With r²SCAN with HSE06 band edges, we obtain for the point defect N<sub>Ga</sub> in ordered Ga<sub>0.25</sub>Al<sub>0.75</sub>N [#8] (Δμ at the growth limit of lowest defect ΔH<sub>f</sub>) an E<sub>form</sub> (E<sub>F</sub> at midgap) of 8.98 eV.
Calculations on the point defect F<sub>Se</sub> in Cd1 Ga4 Sb4 Se1 [#160] (Δμ at the growth limit of lowest defect ΔH<sub>f</sub>) with r²SCAN+rVV10 with HSE06 band edges yield an E<sub>form</sub> (E<sub>F</sub> at midgap) of 1.40 eV.
Calculations on O on F's site in C8H4F3N [P21/c] (site 4e at 0.44 0.51 0.36, in equilibrium with the phases into which the crystal would decompose) with r²SCAN+rVV10 with HSE06 band edges yield an E<sub>form</sub> (E<sub>F</sub> at midgap) of 1.59 eV.
With r²SCAN with HSE06 band edges, we obtain for the point defect Ta<sub>i</sub> in monoclinic LaTaO<sub>4</sub> (Δμ at the growth limit of lowest defect ΔH<sub>f</sub>) (remark: further charges may be stable) an E<sub>form</sub> (E<sub>F</sub> at midgap) of -3.39 eV.
Calculations on Zr on Lu's site in RbLuO2 [R-3m] (in the growth that favours it most) with r²SCAN with HSE06 band edges (remark: further charges may be stable) yield an E<sub>form</sub> (E<sub>F</sub> at midgap) of -0.70 eV.
Calculations on the point defect Li<sub>Ca</sub> in Ca2 O8 Zr3 [#12] (Δμ at the growth limit of lowest defect ΔH<sub>f</sub>) with r²SCAN with HSE06 band edges (remark: further charges may be stable) yield an E<sub>form</sub> (E<sub>F</sub> at midgap) of 0.88 eV.
With r²SCAN+rVV10 with HSE06 band edges, we obtain for Te on Se's site in WMoTe2Se2 [P-6m2] (in the growth that favours it most) an E<sub>form</sub> (E<sub>F</sub> at midgap) of -0.04 eV.
Calculations on Cu on Mg's site in Mg2C [Fm-3m] (in the growth that favours it most) with r²SCAN with HSE06 band edges (remark: further charges may be stable) yield an E<sub>form</sub> (E<sub>F</sub> at midgap) of 1.84 eV.
Calculations on the point defect Au<sub>Ti</sub> in rutile TiO<sub>2</sub> (Δμ at the growth limit of lowest defect ΔH<sub>f</sub>) with r²SCAN with HSE06 band edges (remark: further charges may be stable) yield an E<sub>form</sub> (E<sub>F</sub> at midgap) of 3.30 eV.
With r²SCAN with HSE06 band edges, we obtain for the point defect Sb<sub>Ge</sub> in ordered Ge<sub>0.1875</sub>Si<sub>0.8125</sub> [#1] (under growth conditions most conducive to the defect, on the 1a site at (0.5, 0.82, 0.06)) (remark: further charges may be stable) an E<sub>form</sub> (E<sub>F</sub> at midgap) of 0.68 eV.
With r²SCAN+rVV10 with HSE06 band edges, we obtain for the point defect H<sub>i</sub> in ordered Mg<sub>0.5</sub>Zn<sub>0.5</sub>Se [#31] (Δμ at the growth limit of lowest defect ΔH<sub>f</sub>) an E<sub>form</sub> (E<sub>F</sub> at midgap) of 2.08 eV.
Calculations on the point defect C<sub>O</sub> in Ba1 O7 Te2 Zn1 [#40] (Wyckoff site 4b, x = 0.25, y = 0.48, z = 0.97, growth conditions minimizing the defect formation energy) with r²SCAN with HSE06 band edges (remark: further charges may be stable) yield an E<sub>form</sub> (E<sub>F</sub> at midgap) of 5.08 eV.
With r²SCAN with HSE06 band edges, we obtain for the point defect V<sub>O</sub> in Ba2 O3 Pd1 [#71] (defect at 2d (0.5, 0, 0.5), synthesis conditions under which it forms most readily) (remark: further charges may be stable; The perfect crystal gains by a distortion that a defect or a carrier set off in another calculation, so it is probably unstable at 0 K, and these numbers are for the undistorted form) an E<sub>form</sub> (E<sub>F</sub> at midgap) of 0.69 eV.
Calculations on the point defect Al<sub>Si</sub> in Bi2 O9 Si3 [#176] (Δμ at the growth limit of lowest defect ΔH<sub>f</sub>) with r²SCAN with HSE06 band edges (remark: further charges may be stable) yield an E<sub>form</sub> (E<sub>F</sub> at midgap) of 0.19 eV.
Calculations on the point defect Te<sub>Sb</sub> in Ir3 Mg1 Sb3 Ta2 [#9] (under growth conditions most conducive to the defect, on the 4a site at (0.27, 0.42, 0.75)) with r²SCAN with HSE06 band edges yield an E<sub>form</sub> (E<sub>F</sub> at midgap) of 1.20 eV.
With r²SCAN with HSE06 band edges, we obtain for the point defect N<sub>O</sub> in anorthite (CaAl<sub>2</sub>Si<sub>2</sub>O<sub>8</sub>) [#2] (2i site, fractional coordinates 0.01, 0.07, 0.33, growth regime where this defect forms most readily) an E<sub>form</sub> (E<sub>F</sub> at midgap) of 2.43 eV.
Calculations on the point defect V<sub>Si</sub> in As22 Ba13 Si6 Sn8 [#121] (defect at 4d (0, 0.5, 0.25), synthesis conditions under which it forms most readily) with r²SCAN+rVV10 with HSE06 band edges (remark: further charges may be stable) yield an E<sub>form</sub> (E<sub>F</sub> at midgap) of 1.78 eV.
With r²SCAN+rVV10 with HSE06 band edges, we obtain for La on Ca's site in Ca4Bi2O [I4/mmm] (site 4e at 0 0 0.16, in the growth that favours it most) an E<sub>form</sub> (E<sub>F</sub> at midgap) of -0.10 eV.
Calculations on the point defect Si<sub>Al</sub> in Al3 Cu1 P2 Se2 [#115] (defect at 1d (0, 0, 0.5), synthesis conditions under which it forms most readily) with r²SCAN with HSE06 band edges (remark: further charges may be stable) yield an E<sub>form</sub> (E<sub>F</sub> at midgap) of 0.75 eV.
With r²SCAN with HSE06 band edges, we obtain for the point defect V<sub>O</sub> in Ca1 O12 S3 Zr1 [#161] (Wyckoff site 18b, x = 0.03, y = 0.21, z = 0.56, growth conditions minimizing the defect formation energy) (remark: further charges may be stable) an E<sub>form</sub> (E<sub>F</sub> at midgap) of 0.60 eV.
With r²SCAN+rVV10 with HSE06 band edges, we obtain for the point defect V<sub>C</sub> in C<sub>10</sub>H<sub>6</sub>N<sub>2</sub>O<sub>4</sub> [#2] (2i, frac. coords. 0.06 0.34 0.18, atomic μ fixed by the host's decomposition phases) an E<sub>form</sub> (E<sub>F</sub> at midgap) of 0.09 eV.
Calculations on the point defect V<sub>Ir</sub> in Ir1 O9 P3 [#2] (under growth conditions most conducive to the defect, on the 1a site at (0, 0, 0)) with r²SCAN with HSE06 band edges (remark: further charges may be stable) yield an E<sub>form</sub> (E<sub>F</sub> at midgap) of 0.87 eV.
With r²SCAN with HSE06 band edges, we obtain for the point defect Tm<sub>Ca</sub> in garnet-type Ca<sub>3</sub>Zn<sub>3</sub>Te<sub>2</sub>O<sub>12</sub> (Δμ at the growth limit of lowest defect ΔH<sub>f</sub>) an E<sub>form</sub> (E<sub>F</sub> at midgap) of -0.55 eV.
With r²SCAN+rVV10 with HSE06 band edges, we obtain for the point defect Ir<sub>W</sub> in 2H-WSe<sub>2</sub> (Δμ at the growth limit of lowest defect ΔH<sub>f</sub>) (remark: further charges may be stable) an E<sub>form</sub> (E<sub>F</sub> at midgap) of 2.65 eV.